1. gaseous Mg(OH)(acac), name: (acetylacetonato)(hydroxo)magnesium: ωB97M-V//ωB97X-D3(BJ) C 2p component of the MO hosting the attached electron after geometry relaxation of the anion 62 %, O 2p component of the MO hosting the attached electron after geometry relaxation of the anion 23 %, H 1s component of the MO hosting the attached electron after geometry relaxation of the anion 9 %, proportion of the added electron's orbital lying outside the occupied shells of the free atoms at the optimized anion geometry 6 %, root-mean-square (RMS) radius of the orbital occupied by the extra electron in the geometry-optimized anion 2.1 Å